low-cristobalite SiO₂(101) with 4.9 single silanol groups per square nanometre, reaction O-SiMe3* + InMe3 → O-InMe2* + SiMe4 (inhibitor's displacement; following O-H* + SiMe3(NMe2) → O-SiMe3* + HNMe2; the grafted Si is bonded to one O of the surface), 1.63 nm² cell by ωB97M-V//r2SCAN+rVV10 (remark: not checked against measurements) -> adsorption energy before reaction (negative if bound) -0.94 eV, ΔE_rxn from the separated reactants to the separated products -0.21 eV, energy of the adsorbed products relative to the separated reactants, before desorption -0.73 eV, desorption energy of the volatile product 0.52 eV
(0001)-oriented α-Al₂O₃ with its surface hydroxylated to 15.3 bridging OH per nm², Al atom (in CH4Al; bonded to H and C, and to 2 O of the surface) of reacted AlMe (turned into CH4Al (with H from the slab, on O)), coverage 0.73 per nm² by HSE06 ΔSCF on r2SCAN+rVV10 geometries (remark: its lab check passed, but had no case like this; its calibration, in a metal, may not carry over; other products may be lower) -> Al 2p3/2 core-electron binding energy (CEBE) from the adsorbate-free substrate's vacuum level on a scale anchored to one measured line 77.40 eV
amorphous In2O3, O atom (bonded to 4 In; 3.36 Å from the defect) at an O vacancy holding one H (charge +1; as H on metal; the missing O was bonded to 3 In; nearest metals In at 2.0 Å, In at 2.2 Å, In at 2.5 Å, In at 3.2 Å and In at 3.7 Å) by HSE06 on r2SCAN geometries (remark: such values missed their lab check; a learned potential made the glass) -> ¹⁷O quadrupole coupling C_Q (eQV_zz/h) -1.99 MHz
the aqueous conversion of [Cu(C6H4O2)(H2O)2] (distorted tetrahedral, doublet, ligand bound by 2 phenolic O) to [Cu(C6H4O2)(H2O)] (T-shaped, doublet, ligand bound by 2 phenolic O), balanced by liquid water; ligand, in any protonation state: catecholate by r2SCAN-D4/SMD//B3LYP-D4 with no outer waters (remark: not checked against measurements; a ligand is largely a radical, so the oxidation state is only formal) -> standard Gibbs free energy change at 25 °C 11.1 kJ mol⁻¹
the aqueous cleavage of the Ti-N bond of Ti(OH)3-NHTi(OH)3 (a cluster model of the oxidised surface of a nitride of Ti) by H2O2 (keeping its O-O bond), 3 further explicit waters, etchant at 1 mol/L, a path on which the metal first binds the new group by PBE0-D3(BJ)/SMD//B3LYP-D4 (remark: this method missed its lab check; the change with temperature is unreliable; the metal has fewer neighbors than in many solids, so may react far more easily than its film; the metal may hold too few waters; ωB97M-V's barriers on metals are below measured ones; forms with a further bridge, which can be much lower, were left out) -> log10 of the per-bond transition state theory rate in s⁻¹ at 80 °C in 1 M etchant 7.6
flat-layered hexagonal phase of AlN, with out-of-plane buckling not allowed, stress-free by PBEsol (remark: the same calculation in HSE06 missed its lab check) -> theoretical bandgap 3.33 eV
Cu3Au-type PdCu₃, r2SCAN structure by HSE06 + Boltzmann transport with a constant mean free path (remark: the same calculation in r2SCAN missed its lab check) -> 295 K Hall concentration (unsigned, from the mean Hall coefficient) 28.7 ×10²² cm⁻³, Hall mobility at 295 K divided by the mean free path in nm 0.248 cm² V⁻¹ s⁻¹
gaseous AlF2I, name: difluoroiodoaluminium by ωB97M-V//ωB97X-D3(BJ) -> contribution of iodine 5p atomic orbitals to the molecular orbital that loses an electron on vertical ionization 95 %, rms radius of the hole orbital for vertical ionization 1.5 Å
gas-phase ion-pair dissociation e⁻ + TeOBr₂ → TeOBr⁺ + Br⁻ + e⁻ by CCSD(T)//ωB97X-D3(BJ) (remark: not checked against measurements) -> thermochemical threshold Eth(0 K) 7.66 eV
non-crystalline InGaZnO₄, Ga atom (with a share of the trapped electrons; neighbours O at 1.81, 1.83 and 1.96 Å; nearest metal Ga at 2.60 Å; 1.56 Å from the defect) at an O vacancy (charge 0; the missing O was bonded to 2 Ga and 1 Zn; nearest metals Ga at 1.6 Å, Ga at 1.6 Å, Zn at 2.0 Å, Zn at 3.8 Å and In at 3.8 Å) by LAK ΔSCF on r2SCAN geometries (remark: not checked against measurements; a learned potential made the glass) -> Ga 2p XPS binding energy shift vs. the mean over Ga atoms in the defect-free film -0.10 eV
gaseous benzotriazole, C atom (bonded to H and 2 C; C-C 1.38 to 1.40 Å), isolated molecule by r2SCAN+rVV10 -> bonded C–H distance 1.08 Å
the gas-phase oxidative addition Ru(CO)3 + H2 → RuH2(CO)3 by transition-state theory with Eckart tunneling on r2SCAN-D4//ωB97X-D3(BJ) (remark: the same calculation in ωB97M-V missed its lab check on rates; in ωB97M-V at 300 °C it's limited by collisions, so only an upper bound; overstated, as the saddle lies below the reactants; may be far slower at low pressure) -> log10 of the bimolecular rate constant in cm³/(molecule·s) at 100 °C (high-pressure limit) -8.8, log10 of the bimolecular rate constant in cm³/(molecule·s) at 200 °C (high-pressure limit) -8.8, log10 of the bimolecular rate constant in cm³/(molecule·s) at 300 °C (high-pressure limit) -8.7, log10 of the bimolecular rate constant in cm³/(molecule·s) at 400 °C (high-pressure limit) -8.7
WN (Pm-3m), Co on N's site by RPBE on r2SCAN geometries (remark: not checked against measurements) -> dissolution energy of Co with bulk Co and N₂ as reference states 2.42 eV
B-Nb2O5 (C2/c), interstitial Zn, with the pure elements as reservoirs by r2SCAN with HSE06 band edges (remark: a lower state may be missing; not checked against measurements) -> energy of defect formation with the Fermi level at the gap centre -2.41 eV, lowest-formation-energy charge state at midgap 2 e
zinc-blende InP (F-43m), vacancy of In, charge -2, spin 1/2, about C3v symmetry, nucleus: P with 3 In at 2.51 to 2.53 Å, 4.0 Å from the atom with the most spin, mean of 3 alike by DD-PBE0 on HSE06 geometries (remark: the isotropic part lacks core polarization) -> isotropic ³¹P hyperfine coupling constant 40.6 MHz, ³¹P anisotropic hyperfine coupling constant b (A∥ = a + 2b) 6.72 MHz
NiSi₂ (Fm-3m, #225), off-center N on the Ni site by r2SCAN (remark: not checked against measurements; the real crystal may never be dilute in its defects) -> ΔEf relative to the most stable N site (Ni-rich limit set by E_f = 0 for a native defect) 0.31 eV, ΔEf relative to the most stable N site (Si-rich limit set by E_f = 0 for a native defect) 0.00 eV, E_f − E_f,min for N sites at mid-range chemical potentials 0.00 eV
α-Ti, V_Ti-mediated Ru_Ti diffusion, path: the lowest for long-range travel by PBEsol (remark: a rival form or path lies close; this method missed its lab check) -> lowest principal value of the migration dipole tensor, P_saddle − ⟨P_ground⟩ with the ground state averaged over its orientations (positive when it dilates the lattice) -3.5 eV, middle principal value of the elastic dipole difference between the transition state and the orientational average of the ground state, positive for expansion 0.5 eV, ΔP_max, largest principal elastic dipole of the transition state after subtracting the orientation-averaged ground-state dipole (positive for dilatation of the crystal) 3.5 eV
Mn at the (11-21)[1-100] symmetric tilt grain boundary in hcp Ru, one solute atom per 0.84 nm² by r2SCAN (remark: this method missed its lab check) -> solute binding energy at the most stable site relative to a substitutional site in bulk Ru, negative if bound -0.37 eV
amorphous In-Ga-Zn oxide (In:Ga:Zn = 4:1:1), In atom (neighbours O at 2.11, 2.13, 2.15, 2.22 and 2.27 Å; H at 1.82 Å; nearest metal Zn at 3.17 Å; 1.82 Å from the defect) at interstitial H (charge -1; as H on metal; nearest metals In at 1.8 Å, In at 2.1 Å, Zn at 2.2 Å, Zn at 2.8 Å and Ga at 3.0 Å) by r2SCAN (remark: such values missed their lab check, which had only other elements; a learned potential made the glass; the structure isn't a minimum in HSE06; usually not the lowest form at this charge) -> ¹¹⁵In quadrupolar coupling constant C_Q 215 MHz, η (EFG) 0.44
clean Mo(110), bis(ethylcyclopentadienyl)ruthenium adsorbed on a full inhibitor layer of butanal (bound by butanal → C4H7O* + ½ H2; 5.9 per nm²), less one molecule per cell,, 1.54 nm² cell, gas at 10 Pa by transition-state theory on rev-vdW-DF2//r2SCAN+rVV10 (remark: not checked against measurements; with estimated vibrations) -> log10(equilibrium coverage) of the molecularly adsorbed species at 250 °C, as a fraction of sites and with reactions neglected -9.3
Ag (Fm-3m, #225), H–vacancy complex, H next to 5 Ag by r2SCAN+rVV10 on rescaled r2SCAN geometries -> binding energy Eb between the vacancy and the H interstitial (zero-point vibrations omitted, positive if binding is favourable) 0.21 eV, H–vacancy binding energy (relative to interstitial H, positive for attraction, with r2SCAN ZPE correction) 0.19 eV
gas-phase reaction VO(OiPr)3 + NH3 → VO(NH2)(OiPr)2 + iPrOH by r2SCAN-D4//PBE0-D3(BJ) (remark: not checked against measurements; the barrier from the reactants' complex may be much higher) -> single-step enthalpy barrier at 298 K from separated reactants 71.6 kJ mol⁻¹
HCHO adsorbed on Si-terminated HfSi(210) (axes b < c < a) by RPBE//rev-vdW-DF2 (remark: the same calculation in rev-vdW-DF2 missed its lab check) -> E_ads (negative if bound) -1.20 eV, E_form (ref. CH₄(g), H₂O(g), H₂(g)) 1.17 eV
amorphous WO3 with 4.1 OH per nm² (a model of tungsten's native oxide), bis(ethylcyclopentadienyl)ruthenium adsorbed on a full inhibitor layer of acetic acid (bound by AcOH + OH* → C2H3O2* + H2O; 3.4 per nm²), 1.46 nm² cell by r2SCAN+rVV10 (remark: may be too low, as electrons probably enter the slab's coarsely sampled conduction band; one patch of a glass that a learned potential made) -> d(H_ads–O_surf), shortest 2.43 Å, h(Ru) of the precursor above the uppermost heavy atom of the unperturbed layer 0.9 Å, net Bader charge on the adsorbed molecule 0.24 e
Ga(CH₃)₃ + SiH₂Cl₂ → Ga(CH₃)₂Cl + SiH₂ClCH₃ TS (ligand exchange, gas phase), singlet path by ωB97X-D3(BJ) -> interatomic distance R(Ga-C) of the cleaving bond 2.24 Å, order of the breaking gallium-carbon bond from Mayer analysis 0.39, interatomic distance R(Si-Cl) of the cleaving bond 2.31 Å, order of the breaking silicon-chlorine bond from Mayer analysis 0.68, interatomic distance R(Ga-Cl) of the incipient bond 2.33 Å, Mayer bond index for the forming Ga-Cl bond 0.54
gaseous Si(CH3)3(NHSiH2NHSiH2OCH3) by ωB97X-D3(BJ) -> molecular dipole moment 1.15 D
Sc(C5H5)2Cl* + Al(CH₃)₃* → Sc(C5H5)2* + Al(CH₃)₃Cl* on Al₃Sc(111) (Al/Sc-terminated) by optB88-vdW//rev-vdW-DF2 (remark: the same calculation in rev-vdW-DF2 missed its lab check; a lower path, on which other bonds change too, may exist; only an estimate, as no saddle converged) -> ETS − EIS, with the reactants adsorbed separately as the initial state 0.56 eV
WAl₅ (P6₃22, #182), (10-10) face, outer planes as cut: Al3W/Al4/Al3W/Al2 at depths of 0.0/1.4/2.9/4.2 Å by optB88-vdW//rev-vdW-DF2 (remark: not checked against measurements) -> vacuum work function 4.29 eV
monoclinic HfO₂, interstitial ruthenium, charge +2, spin 1, about Ci symmetry, nucleus: O with 4 Hf at 2.18 to 2.29 Å, 2.64 Å from the atom with the most spin, mean of 2 alike by r2SCAN on HSE06 geometries (remark: the ground state is unsure) -> net spin within the atom's Voronoi cell 0.072 electrons
the gas-phase reaction SbH2 → SbH + H by a collision-limit estimate on ωB97M-V//PBE0-D3(BJ) (remark: not checked against measurements) -> log10 of an upper bound on the high-pressure rate constant in s⁻¹ at 200 °C -13.3, log10 of an upper bound on the high-pressure rate constant in s⁻¹ at 300 °C -8.2, log10 of an upper bound on the high-pressure rate constant in s⁻¹ at 400 °C -4.7
CHCCCH₂CHC* on Rh(211) by RPBE//rev-vdW-DF2 (remark: the same calculation in rev-vdW-DF2 missed its lab check) -> formation energy relative to CH₄(g) and H₂(g) 7.58 eV
TaAs (I4₁md, #109), free-standing (112) nanofilm (thickness 0.67 nm), 6 atomic layers, unlike faces with the top one Ta-terminated, 300 K, current along [1-10] by RPBE on rescaled r2SCAN geometries (remark: not checked against measurements; functionals differ widely on its moments) -> ballistic conductance normalised to width 2.16 G₀/nm, area-normalized ballistic conductance 0.245 ×10¹⁵ S/m², ballistic conductance per area normalized to the bulk value 5.63, σ/σ_bulk (same constant τ) 2.11, majority-spin fraction of the ballistic conductance 44 %